## Cs3SrNp2O9 [P3m1]
r2SCAN+U results
net magnetic moment: 0.07 μB per atom

## TlVI4 [P-1]
r2SCAN+U+rVV10 results
net magnetic moment: 0.33 μB per atom

## ZnNpF<sub>6</sub>·3H<sub>2</sub>O [C2/c]
r2SCAN+U results
net magnetic moment: 0.00 μB per atom

## Rb<sub>2</sub>YCu<sub>3</sub>F<sub>12</sub> [C2]
r²SCAN results
net magnetic moment: 0.00 μB per atom

## ScNpO<sub>3</sub> [Pnma]
r2SCAN+U results
net magnetic moment: 0.00 μB per atom

## Ca<sub>2</sub>CoIn<sub>8</sub> [P4/mmm]
r²SCAN results
net magnetic moment: 0.00 μB per atom

## CsGd<sub>3</sub>CCl<sub>6</sub> [C2/m]
r2SCAN+rVV10 results
net magnetic moment: 0.00 μB per atom

## MnFeAl [Pnma]
r²SCAN results
net magnetic moment: 0.00 μB per atom